DFT results

LDA run on GaLu2Ni in No. 123 finished: density of states within about 0.2 eV of the Fermi level = 0.545 states/eV per atom, mean Fermi velocity = 4.522 10⁵ m/s